PBEsol on HSE06 geometries run on ferroelectric orthorhombic hafnium dioxide, Ti on the Hf site complexed with a H interstitial defect (Ti_{Hf}–H_{i}), charge -3, spin 1, about C1 symmetry, nucleus: Hf with 7 O at 2.06 to 2.23 Å, 3.37 Å from the atom with the most spin (remark: hardly checked against measurements for such a metal; the electron may be partly the host's own; the isotropic part lacks core polarization) finished: ¹⁷⁷Hf Fermi contact hyperfine interaction = 3.51 MHz, axial part (A∥ − A_iso)/2 of the ¹⁷⁷Hf hyperfine tensor = 0.16 MHz